Formula  Space group  Functional  Debye temperature derived from elastic moduli [K]
Nb2VMo  P4/mmm  PBEsol  295.8
IrRuCu2Al4  Cmm2  PBEsol  461.4